DFT results

Crystal; Space group; System; Method; Result
ThCu2Ge2; I4/mmm; -; DFT-PBEsol; calculated band gap Eg 0.00 eV
In₂PSb; R3m; -; SevenNet-l3i5 (machine-learned potential); volume per atom 31.6 A^3/atom
HfTiMo₂Si₄; C2/m; (100) surface plane, thickness t = 12.5 Å; DFT-PBEsol; calculated band gap Eg 0.00 eV
aluminum monoselenide (AlSe); C2/m; -; r²SCAN+D4; volume per atom 26.7 A^3/atom